First-principles data

reaction SiF* + H* → HF* + Si* on Mo/Si-terminated tetragonal MoSi2(110) / rev-vdW-DF2 (remark: this method missed its lab check; a lower path, on which other bonds change too, may exist) / E_act vs. separately adsorbed reactants 2.00 eV
GaAs (space group F-43m), Ge on As's site at the extrinsic stacking fault on (111), charge -1, relative to its site in the bulk on the polar fault's lower-energy side / r²SCAN (VASP) (remark: not checked against measurements; uncertain by about 0.005 eV from the potential step across the fault) / site energy at 1.2 Å from the fault center toward the cation face (cubic stacking) 0.010 eV / site energy at 2.0 Å from the fault center toward the anion face (hexagonal stacking) 0.016 eV / segregation energy in a hexagonally stacked layer 4.5 Å from the fault centre towards the cation face 0.017 eV / site energy at 5.3 Å from the fault center toward the anion face (cubic stacking) 0.008 eV / site energy at 8.6 Å from the fault center toward the anion face (cubic stacking) 0.000 eV
baddeleyite-type HfO2, C at the O position (CO), 4-coordinate O site, mean O–Hf bond length 2.20 Å, spin-only moments 0 μB (charge 0) and 1 μB (charge -1) / HSE06 hybrid DFT (remark: one charge is never the lowest (negative U); a lower electronic state was found; such values missed their lab check) / Franck–Condon energy E_FC in final charge state 0, from the ground-state geometry of initial charge state -1 1.98 eV
ZrAl (space group Cmcm), 0.2 at% Zr above stoichiometry / PBEsol + transition-state theory with r²SCAN vibrations (remark: the same calculation in r2SCAN missed its lab check on diffusion in compounds; a lower path may exist) / activation energy for net-transport (non-tracer) diffusion of whole formula units along the b axis at 300 °C 3.83 eV / log10 D_b of whole formula units (D_b in cm²/s, net transport along b, not tracer) at 100 °C -53.4 / log10 D_b of whole formula units (D_b in cm²/s, net transport along b, not tracer) at 300 °C -35.4 / log10 D_b of whole formula units (D_b in cm²/s, net transport along b, not tracer) at 400 °C -30.4
a-InGaZnO4, Ga atom (bonded to 4 O; 3.01 Å from the defect) at an O vacancy (charge +2; the missing O was bonded to 2 In and 2 Zn; nearest metals Zn at 2.2 Å, In at 2.4 Å, In at 2.4 Å, Ga at 3.0 Å and Zn at 3.5 Å) / HSE06 on r²SCAN geometries (remark: such values missed their lab check; a learned potential made the glass; includes a lasting rearrangement of the glass) / quadrupole interaction constant C_Q of the ⁷¹Ga nucleus -11.9 MHz
gas-phase dipolar dissociation e⁻ + PdH → Pd⁺ + H⁻ + e⁻ / ωB97M-V//ωB97X-D3(BJ) (remark: not checked against measurements; includes a large, rough spin-orbit shift) / 0 K thermochemical threshold energy 9.66 eV
adsorbed Mo(HBr)(NH2)Br on β-phase Mo2N(001) with a mixed Mo–N termination / RPBE//rev-vdW-DF2 (remark: the same calculation in rev-vdW-DF2 missed its lab check; some starts fell apart, so it may be short-lived) / E_f (vs. Mo(s), HBr(g), NH3(g), H2(g)) -1.30 eV
Ni3Al (space group Pm-3m), C at a vacancy trap on the Ni sublattice, nearest neighbors of C: 5 Ni / r²SCAN+rVV10 on rescaled r²SCAN geometries (remark: not checked against measurements; run without spin, though r2SCAN would give the crystal moments) / interstitial C–vacancy binding energy without zero-point correction (positive = attractive) 0.20 eV / trapping energy of interstitial carbon at the vacancy (positive if trapping is favourable, including r2SCAN zero-point energy) 0.21 eV